Q: What does r²SCAN+rVV10 give for the reaction MoO2Cl2 → MoOCl2* + O* at a full inhibitor layer of butanal (bound by butanal → C4H7O* + ½ H2; 3.8 per nm²) on clean ruthenium (0001) surface (slab cell with a surface area of 1.57 nm²) (remark: an unconfirmed saddle; the inhibitors move aside, over an unknown barrier)?
A: The Bader charge of the reacting Mo atom at the transition state is 1.90 e and the Bader charge of the reacting O atom at the transition state is -0.96 e.

Task: estimate the r²SCAN+rVV10 result for (cyclopentadienyl)tris(dimethylamido)zirconium adsorbed on a full inhibitor layer of (dimethylamino)trimethylsilane (bound by SiMe3(NMe2) → SiC5H14N* + ½ H2; 2.0 per nm²), less one molecule per cell, on bare W(110) (1.48 nm² cell).
Answer: shortest distance from the molecule's C to the surface's W 2.14 Å, height of the precursor's Zr above the undisturbed layer's top heavy atom -0.6 Å and net Bader charge of the adsorbed molecule -1.26 e